r2SCAN with a full core hole run on non-crystalline In-Ga oxide of metal composition In:Ga = 3:1, O atom (neighbours In at 2.12 Å (which has 5 O), In at 2.15 Å (5 O), In at 2.20 Å (5 O), In at 2.27 Å (6 O)), undefected host, quenched structure no. 4, broadening width 1 eV, energies corrected to reproduce the experimental peak in ZnO (remark: not checked against measurements; a learned potential made the glass) finished: O K-edge absorption intensity at the top of peak 1 of 3 (as a cross section) = 1.17 Mb, oxygen K-edge photoabsorption cross section at peak 2 of 3 = 0.77 Mb, maximum cross-section of the 3rd of 3 peaks in the O K-edge absorption spectrum = 0.77 Mb
r2SCAN run on an N vacancy near the interface of SiO2 on GaN(1-100), 6.2 Å into the GaN from interface 2, at a site bonded to 4 Ga (remark: one site in one model; the same calculation in HSE06 missed its lab check) finished: effective correlation energy U_eff at charge state +2 = 0.00 eV, effective correlation energy U_eff at charge state +1 = 2.52 eV, effective correlation energy U_eff at charge state 0 = 0.21 eV
optB88-vdW//rev-vdW-DF2 run on surface-bound Al(CH3) on the (321) facet of molybdenum, slab area 1.11 × 10⁻¹⁴ cm² per cell (remark: not checked against measurements) finished: E_f per adsorbate at 10.8 nm⁻² (average, referenced to Al(s), CH4(g) and H2(g)) = -0.66 eV, E_f per adsorbate at 11.7 nm⁻² (average, referenced to Al(s), CH4(g) and H2(g)) = -0.49 eV, E_f per adsorbate at 12.6 nm⁻² (average, referenced to Al(s), CH4(g) and H2(g)) = -0.32 eV
HSE06 run on oxygen vacancy near the a-HfO2/a-InGaZnO4 interface, site with 2 Hf and 1 Zn neighbors in amorphous HfO2, 0.7 Å away from interface 2, electron chemical potential at the a-InGaZnO4 VBM, with respect to O2 molecules (remark: one site in one model; not checked against measurements) finished: formation energy (q = 0) = 4.79 eV
r2SCAN run on ruthenium monoaluminide (Pm-3m), freestanding 1.9-nm-thick (110)-oriented thin film, 9 atomic layers thick, top surface covered by an ordered nitrogen overlayer at 7.9 atoms nm⁻², T = 300 K, current ∥ [001] (remark: not checked against measurements) finished: ballistic conductance per unit width G/W = 25.4 G₀/nm, ballistic electrical conductance divided by cross-section area = 1.04 ×10¹⁵ S/m², ballistic conductance per unit area relative to bulk = 0.819, CRTA conductivity divided by the bulk value at identical τ = 0.555
LAK on r2SCAN geometries run on amorphous In-Zn oxide (In:Zn = 2:1), In atom (neighbours O at 2.12, 2.14, 2.15, 2.32, 2.40 and 2.45 Å; nearest metal Zn at 2.94 Å; 4.39 Å from the defect) at an O vacancy (charge +1; the missing O was bonded to 3 In; nearest metals In at 2.0 Å, In at 2.1 Å, In at 2.9 Å, In at 3.2 Å and In at 3.7 Å) (remark: not checked against measurements; a learned potential made the glass; it may ionize in a larger cell; the isotropic part lacks core polarization; this form is never the stable one in HSE06) finished: ¹¹⁵In isotropic hyperfine coupling constant = 115 MHz, ¹¹⁵In hyperfine interaction along the principal axis of weakest coupling = 114 MHz, ¹¹⁵In A-tensor principal value (middle by absolute value) = 114 MHz, principal ¹¹⁵In hyperfine coupling constant of greatest magnitude = 118 MHz
r2SCAN-D4//rev-vdW-DF2 run on solid Al(C2H6Te)Cl3 (C2H6Te has SMILES C[Te]C), molecular crystal, space group Pbcm, 4 formula units per primitive cell (remark: the same calculation in rev-vdW-DF2 missed its lab check on differences between like compounds) finished: magnitude of the static lattice energy (vibrations neglected) = 95.9 kJ/mol, solid-to-gas enthalpy change at 298 K = 90.3 kJ/mol, D4 contribution to ΔE_sub (static) = 42.8 kJ/mol
r2SCAN molecular dynamics run on clean W(100), one impact of a neutral 25 eV He atom, perpendicular impact on a slab at 0 K, lateral offsets of 0.70 Å from an uppermost W and 1.57 Å from W lying 1.5 Å below the top, depth positive below the highest host atom (remark: one trajectory, not a mean) finished: kinetic energy of the impinging particle at a simulation time of 0.4 fs = 24.97 eV, kinetic energy of the impinging particle at a simulation time of 2.2 fs = 24.90 eV, kinetic energy of the impinging particle at a simulation time of 4.1 fs = 24.74 eV, kinetic energy of the impinging particle at a simulation time of 6 fs = 23.69 eV, kinetic energy of the impinging particle at a simulation time of 8.1 fs = 12.29 eV, kinetic energy of the impinging particle at a simulation time of 8.6 fs = 9.94 eV
CCSD(T)//ωB97X-D3(BJ) run on gas-phase dissociative ionization e⁻ + GeHEt2 → GeEt2⁺ + H + 2 e⁻ (remark: not checked against measurements) finished: minimum energy thermochemically required for the reaction at 0 K = 10.02 eV
rev-vdW-DF2 run on Ru(EtCp)(dmpd) adsorbed on Ru(0001) precovered with 1.3 dmpd per nm², 1.59 nm² cell, dmpd: 2,4-dimethylpentadienyl (remark: this method missed its lab check on clean surfaces) finished: ΔE_ads (negative for stable adsorption) = -1.17 eV
transition-state theory on HSE06-D3(BJ)//r2SCAN+rVV10 run on Cu2O(100) with 5.6 bridging OH per nm² (a model of copper's native oxide), reaction [C6H6N]* + MoCl5 → Cl* + [C6H6N]MoCl4 at a full inhibitor layer of aniline (bound by aniline + OH* → C6H6N* + H2O; 4.2 per nm²), less one molecule per cell,, 1.43 nm² cell, gas at 10 Pa (remark: not checked against measurements; a structure isn't fully relaxed; from a constrained structure, not a true saddle; its electronic state is in doubt; the adsorbed precursor is ionized, so this holds only at about one per cell; with estimated vibrations) finished: log k (base 10, k in s⁻¹) for the surface reaction from the adsorbed state at 400 °C = -1.9
r2SCAN + harmonic transition-state theory run on oxygen vacancy near the a-Al2O3/a-SiO2 interface, 0.5 Å into the amorphous SiO2 from interface 1, total charge +1, reaction: H in the O vacancy → the vacancy + H on a nearby anion (remark: one path at one site in one model; more than one step, with one saddle converged; only H's modes are counted; no tunnelling; not checked against measurements) finished: deuterium kinetic isotope effect (k_H/k_D) on the forward rate constant at 125 °C = 1.8, deuterium kinetic isotope effect (k_H/k_D) on the forward rate constant at 400 °C = 1.6
HSE06 (partly with r2SCAN force constants) + T-matrix and Boltzmann transport run on bixbyite In2O3 (Ia-3), Cr on In's site, C2-symmetric In site, charge +1, 2 unpaired electrons, no free-carrier scattering, 1e20 defects/cm³ (remark: the same calculation in r2SCAN missed its lab check on dopants that give free carriers; the defect's scattering is probably a little low; leaves out scattering by the defect's spin or reorientation) finished: κ_lat at 300 K with boundary scattering (L = 20 nm) = 3.55 W m-1 K-1, κ_lat at 300 K with boundary scattering (L = 100 nm) = 5.80 W m-1 K-1, κ_lat at 300 K with boundary scattering (L = 1000 nm) = 9.64 W m-1 K-1
r2SCAN run on V_O in amorphous In-Ga-Zn-O (In:Ga:Zn = 2:1:3 at. ratio), 162-atom supercell, sample 2 (remark: a learned potential made the glass; not checked against measurements; corrected for the glass's own relaxation) finished: effective long-range hopping barrier with the deepest site as energy zero, charge +2 = 0.85 eV
HSE06 on r2SCAN geometries run on amorphous form of InGaZnO4, Zn atom (bonded to 4 O; to 3 O without the defect; 3.78 Å from the defect) at an O vacancy (charge +2; the missing O was bonded to 2 In and 2 Zn; nearest metals Zn at 2.2 Å, In at 2.3 Å, In at 2.4 Å, Zn at 2.5 Å and Zn at 3.4 Å) (remark: such values missed their lab check; a learned potential made the glass) finished: ⁶⁷Zn quadrupole coupling constant (C_Q) = 23.6 MHz
r2SCAN+rVV10 with PBEsol's Born charges and ε∞ run on rutile cell of 16 TiO2 formula units with substitution of 1 Be for Ti and 2 F for O, most stable configuration found, fully relaxed cell, P1 symmetry, parent rutile axes a ≤ b, monodomain response at 0 K and fixed strain (remark: this method missed its lab check; the rutile cell is partly reconstructed; the rutile cell can't hold a distortion that may lower it; undoped rutile TiO2 comes out much too soft) finished: large-signal permittivity along c over ±1 MV/cm = 140, field-induced polarization at 1 MV/cm along c (stiffer field polarity) = 12.28 μC/cm², stored energy density U for a 1 MV/cm field in the less polarizable sense of the c axis = 5.96 J/cm³, P(1 MV/cm) − P(0) along c in the softer sense = 12.34 μC/cm², dielectric energy storage density at 1 MV/cm along the more polarizable of the +c and −c directions = 6.04 J/cm³
RPBE//r2SCAN+rVV10 run on hydroxylated monoclinic HfO2(-111), with 2.3 terminal OH and 2.3 bridging OH per nm², after replacing 1.5 OH per nm² by F, periodic surface cell, 1.31 nm² in area finished: ΔV_vac relative to the unmodified surface, referenced to the bulk-like potential in the slab interior = 0.15 eV
r2SCAN run on wurtzite AlN with In on 8.33% of the cation sites, stress-free, one quasi-random Al44In4N48 cell (remark: not checked against measurements) finished: a-axis length = 3.142 Å, cell parameter c = 5.044 Å
r2SCAN run on V_O-2H complex in a-InGaZnO with In:Ga:Zn = 1:4:1, averaged across sites (remark: a learned potential made the glass; not checked against measurements; the RPA puts such levels lower in energy) finished: E_CBM - E(0/+2) = -0.38 eV, E_CBM − ε(+2/0), with any energy-lowering hop made in each charge state = -0.32 eV
r2SCAN run on Ru_Ti in a-Ru50Ti50, arithmetic mean over sites (remark: this method missed its lab check; a learned potential made the glass; only 1 site gave a value; sites were chosen for an easy hop of the host's atom) finished: vacancy-mechanism activation energy referenced to Ti self-diffusion, ΔE_m − E_b with E_b positive for attraction = 0.28 eV
optB88-vdW//rev-vdW-DF2 run on Al(N(CH3)2)2F adsorbed on Al-terminated Al3Ta(110) (remark: the same calculation in rev-vdW-DF2 missed its lab check on binding energies) finished: harmonic-oscillator adsorption free energy at 10 Pa, 200 °C = -1.53 eV, harmonic-oscillator adsorption free energy at 10 Pa, 300 °C = -1.21 eV, harmonic-oscillator adsorption free energy at 10 Pa, 400 °C = -0.89 eV
a collision-limit estimate on ωB97M(2)//PBE0-D3(BJ) run on gas-phase reaction YCp3(NCMe) → YCp3 + MeCN, NCMe: acetonitrile (remark: not checked against measurements) finished: log10 of an upper bound on the high-pressure rate constant in s⁻¹ at 200 °C = 10.2, log10 of an upper bound on the high-pressure rate constant in s⁻¹ at 300 °C = 11.4, log10 of an upper bound on the high-pressure rate constant in s⁻¹ at 400 °C = 12.3
scalar-relativistic MP2 run on isolated system of one neutral arsenic atom and one neutral indium atom, unrestricted formalism, lowest electronic state obtained (remark: unlike r2SCAN's) finished: net number of unpaired electrons at 0.4 Å = 2, net number of unpaired electrons at 2 Å = 0.00
ωB97M-V//r2SCAN+rVV10 run on adsorbate-free MgO(100), reaction Mg* + CH3SH(g) → Mg(SCH3)* + H* (on O) at a top Mg atom (originally bonded to 5 O), periodic surface cell, 1.41 nm² in area (remark: not checked against measurements) finished: ligand uptake energy (negative = exothermic) = -0.43 eV